Calculated properties

Formula  Space group  Case  Method  Remark  Result
Ge (germanium)  -  Ar(i) center, at the energy minimum of the migration path  DFT-PBEsol  the same calculation in r2SCAN missed its lab check  isotropic elastic dipole in charge state 0 (positive for lattice expansion) 12.1 eV
Nb (niobium)  -  Ag(Nb) center  DFT (r2SCAN)  the same calculation in PBEsol missed its lab check  triply degenerate eigenvalue of the elastic dipole tensor (> 0 for dilatation of the crystal) -1.2 eV
GaAs (gallium arsenide)  -  Ru(i) center, charge-state-specific ground-state geometry  DFT (r2SCAN)  -  principal value of the isotropic elastic dipole tensor, P, for q = +2 and E_F = E_VBM (positive = expansive) 3.5 eV
Ag (silver)  -  In(Ag) center  DFT (r2SCAN)  the same calculation in PBEsol missed its lab check  triply degenerate eigenvalue of the elastic dipole tensor (> 0 for dilatation of the crystal) 2.6 eV
C (carbon)  Fd-3m, No. 227  Al(C) center, charge-state-specific ground-state geometry  hybrid DFT (HSE06)  -  principal value of the isotropic elastic dipole tensor, P, for q = -1 and E_F = E_VBM (positive = expansive) 29.7 eV
Cu (copper)  -  B(i) center, at the energy minimum of the migration path  DFT-PBEsol  this method missed its lab check  triply degenerate eigenvalue of the elastic dipole tensor (> 0 for dilatation of the crystal) 10.2 eV
diamond cubic Si  Fd-3m  Hf on Si's site, in its lowest form at each charge  hybrid DFT (HSE06)  -  isotropic elastic dipole in charge state 0 (positive for lattice expansion) 9.3 eV
MgO  Fm-3m  interstitial Zn, in the lowest form on its migration path  DFT (r2SCAN)  not checked against measurements  principal value of the isotropic elastic dipole tensor, P, for q = +2 and E_F = E_VBM (positive = expansive) 25.1 eV
c-boron nitride  -  Co(B) center, charge-state-specific ground-state geometry  DD-r2SCAN  not checked against measurements  principal value of the isotropic elastic dipole tensor, P, for q = -1 and E_F = E_VBM (positive = expansive) 25.5 eV
CsCl-type nickel monoaluminide  -  Hf(Al) center  DFT-PBEsol  not checked against measurements  triply degenerate eigenvalue of the elastic dipole tensor (> 0 for dilatation of the crystal) 9.5 eV
α-iron  -  Au(Fe) center  RPBE  this method missed its lab check  triply degenerate eigenvalue of the elastic dipole tensor (> 0 for dilatation of the crystal) 14.0 eV
NiSi2  Fm-3m  Mg on Ni's site  DFT-PBEsol  not checked against measurements  triply degenerate eigenvalue of the elastic dipole tensor (> 0 for dilatation of the crystal) 17.0 eV